HfZrC2 (R-3m), (10-10) surface, 4.7 Å film
functional: DFT (PBEsol)
work function φ: 3.89 eV

ReRu (10-10) (R-3m, no. 166), 4.7 Å film
functional: DFT (PBEsol)
γ_surf: 3.25 J/m²

delafossite copper indium oxide (R-3m, no. 166), substitutional Co on the In site, 1 in 7
functional: DFT (r2SCAN)
net spin magnetic moment per cell: 4 μB
maximum site-projected spin moment: 2.884 μB

ordered InP₀.₂₅Sb₀.₂₅As₀.₅ (Pmm2, no. 25)
functional: PET-OMat-S (machine-learned potential)
polycrystalline longitudinal sound velocity: 3.906 km/s
v_t (polycrystal): 2.178 km/s
Debye temperature Θ_D from the average sound velocity: 231.4 K

CuPdSn₂ (R3, no. 146)
functional: DFT (PBEsol)
volume: 19.1 Å³/atom

HfZrGe2O8 (C222)
functional: DFT (LDA)
remark: doubtful: it includes the strain energy of another functional's geometry
enthalpy of formation: -2.85 eV per atom

ordered Mg₀.₅Cd₀.₅S₀.₂₅Se₀.₂₅Te₀.₅ (Pmm2, no. 25)
functional: LAK
remark: doubtful
m_h* (harmonic average over directions): 0.401 m_0

CsRbNaScF6 (F-43m)
functional: DFT (PBEsol)
remark: doubtful
average electron effective mass: 7.08 m_0